{"compound": "tetragonal AlTc₂", "space_group": "I4/mmm", "method": "r2SCAN", "ρ_ph(300 K) along the best-conducting direction (r2SCAN, SOC-corrected where applicable) [μΩ·cm]": 12.27}
{"compound": "tetragonal Al₃CuSb₂Se₂", "space_group": "P-4m2", "method": "HSE06", "HSE06 BTE lattice thermal conductivity κ_L in the best-conducting direction at 300 K [W/mK]": 8.65}